Calculated properties

We ran a collision-limit estimate on r²SCAN-D4//PBE0-D3(BJ) on the gas-phase reaction TaCl4(iPr-amd) → TaCl4 + iPr-amd (iPr-amd: N,N'-diisopropylacetamidinato) (remark: not checked against measurements) and found that its maximum possible log10 k∞ at 200 °C, k∞ in s⁻¹ is -19.6, its maximum possible log10 k∞ at 300 °C, k∞ in s⁻¹ is -12.5 and its maximum possible log10 k∞ at 400 °C, k∞ in s⁻¹ is -7.5.
When the gas-phase reaction Ga(dmae)3 → Ga(dmae)2 + dmae (dmae: 2-dimethylaminoethoxo) is calculated with a collision-limit estimate on PBE0-D3(BJ) (remark: not checked against measurements), the maximum possible log10 k∞ at 200 °C, k∞ in s⁻¹ is -19.9, the maximum possible log10 k∞ at 300 °C, k∞ in s⁻¹ is -12.7 and the maximum possible log10 k∞ at 400 °C, k∞ in s⁻¹ is -7.7.
We ran a collision-limit estimate on PBE0-D3(BJ) on the gas-phase reaction [LiI]2 → 2 LiI (remark: not checked against measurements) and found that its maximum possible log10 k∞ at 200 °C, k∞ in s⁻¹ is -4.9, its maximum possible log10 k∞ at 300 °C, k∞ in s⁻¹ is -1.2 and its maximum possible log10 k∞ at 400 °C, k∞ in s⁻¹ is 1.3.
We ran a collision-limit estimate on CCSD(T)//PBE0-D3(BJ) on the gas-phase reaction Sr(OtBu)2 → Sr(OtBu) + OtBu (remark: not checked against measurements) and found that its maximum possible log10 k∞ at 200 °C, k∞ in s⁻¹ is -25.9, its maximum possible log10 k∞ at 300 °C, k∞ in s⁻¹ is -18.2 and its maximum possible log10 k∞ at 400 °C, k∞ in s⁻¹ is -12.8.
We ran a collision-limit estimate on PBE0-D3(BJ) on the gas-phase reaction TaEt4 → TaEt3 + Et (remark: not checked against measurements; a ground state's spin is unsure) and found that its maximum possible log10 k∞ at 200 °C, k∞ in s⁻¹ is -11.5, its maximum possible log10 k∞ at 300 °C, k∞ in s⁻¹ is -6.1 and its maximum possible log10 k∞ at 400 °C, k∞ in s⁻¹ is -2.3.
When the gas-phase reaction AsCl2(OiPr) → AsCl2 + OiPr is calculated with a collision-limit estimate on ωB97M(2)//PBE0-D3(BJ) (remark: not checked against measurements), the maximum possible log10 k∞ at 200 °C, k∞ in s⁻¹ is -16.3, the maximum possible log10 k∞ at 300 °C, k∞ in s⁻¹ is -10.0 and the maximum possible log10 k∞ at 400 °C, k∞ in s⁻¹ is -5.6.
We ran a collision-limit estimate on ωB97M-V//PBE0-D3(BJ) on the gas-phase reaction InH2(OEt) → InH2 + OEt (remark: not checked against measurements) and found that its maximum possible log10 k∞ at 200 °C, k∞ in s⁻¹ is -17.4, its maximum possible log10 k∞ at 300 °C, k∞ in s⁻¹ is -11.1 and its maximum possible log10 k∞ at 400 °C, k∞ in s⁻¹ is -6.8.
We ran a collision-limit estimate on ωB97M-V//PBE0-D3(BJ) on the gas-phase reaction AlMe2(NEtMe) → AlMe(NEtMe) + Me (remark: not checked against measurements) and found that its maximum possible log10 k∞ at 200 °C, k∞ in s⁻¹ is -21.9, its maximum possible log10 k∞ at 300 °C, k∞ in s⁻¹ is -14.9 and its maximum possible log10 k∞ at 400 °C, k∞ in s⁻¹ is -10.0.
When the gas-phase reaction P(nPr)Cl2 → PCl2 + nPr is calculated with a collision-limit estimate on CCSD(T)//PBE0-D3(BJ) (remark: not checked against measurements), the maximum possible log10 k∞ at 200 °C, k∞ in s⁻¹ is -12.0, the maximum possible log10 k∞ at 300 °C, k∞ in s⁻¹ is -6.4 and the maximum possible log10 k∞ at 400 °C, k∞ in s⁻¹ is -2.5.
When the gas-phase reaction SeH(SH) → SeH + SH is calculated with a collision-limit estimate on ωB97M-V//PBE0-D3(BJ) (remark: not checked against measurements), the maximum possible log10 k∞ at 200 °C, k∞ in s⁻¹ is -9.2, the maximum possible log10 k∞ at 300 °C, k∞ in s⁻¹ is -4.7 and the maximum possible log10 k∞ at 400 °C, k∞ in s⁻¹ is -1.6.
We ran a collision-limit estimate on ωB97M-V//PBE0-D3(BJ) on the gas-phase reaction SbCl2(OSiMe3) → SbCl2 + OSiMe3 (remark: not checked against measurements) and found that its maximum possible log10 k∞ at 200 °C, k∞ in s⁻¹ is -21.6, its maximum possible log10 k∞ at 300 °C, k∞ in s⁻¹ is -14.4 and its maximum possible log10 k∞ at 400 °C, k∞ in s⁻¹ is -9.3.
We ran a collision-limit estimate on ωB97M-V//PBE0-D3(BJ) on the gas-phase reaction Re(SiH3)(CO)5 → Re(CO)5 + SiH3 (remark: not checked against measurements) and found that its maximum possible log10 k∞ at 200 °C, k∞ in s⁻¹ is -14.0, its maximum possible log10 k∞ at 300 °C, k∞ in s⁻¹ is -8.3 and its maximum possible log10 k∞ at 400 °C, k∞ in s⁻¹ is -4.3.
We ran a collision-limit estimate on ωB97M-V//PBE0-D3(BJ) on the gas-phase reaction Te(vinyl)2 → Te(vinyl) + vinyl (remark: not checked against measurements) and found that its maximum possible log10 k∞ at 200 °C, k∞ in s⁻¹ is -9.1, its maximum possible log10 k∞ at 300 °C, k∞ in s⁻¹ is -4.2 and its maximum possible log10 k∞ at 400 °C, k∞ in s⁻¹ is -0.8.
When the gas-phase reaction PtMe2(tmeda) → PtMe2 + tmeda (tmeda: tetramethylethylenediamine) is calculated with a collision-limit estimate on ωB97M-V//PBE0-D3(BJ) (remark: not checked against measurements), the maximum possible log10 k∞ at 200 °C, k∞ in s⁻¹ is -3.5, the maximum possible log10 k∞ at 300 °C, k∞ in s⁻¹ is 0.6 and the maximum possible log10 k∞ at 400 °C, k∞ in s⁻¹ is 3.5.
When the gas-phase reaction RhCl → Rh + Cl is calculated with a collision-limit estimate on ωB97M-V//PBE0-D3(BJ) (remark: not checked against measurements; spin-orbit coupling is treated only roughly; spin-contaminated; a ground state's spin is unsure), the maximum possible log10 k∞ at 200 °C, k∞ in s⁻¹ is -25.2, the maximum possible log10 k∞ at 300 °C, k∞ in s⁻¹ is -18.2 and the maximum possible log10 k∞ at 400 °C, k∞ in s⁻¹ is -13.3.
We ran a collision-limit estimate on ωB97M-V//PBE0-D3(BJ) on the gas-phase reaction BF3(OMe2) → BF3 + Me2O (remark: not checked against measurements) and found that its maximum possible log10 k∞ at 200 °C, k∞ in s⁻¹ is 11.3 and its maximum possible log10 k∞ at 300 °C, k∞ in s⁻¹ is 12.4.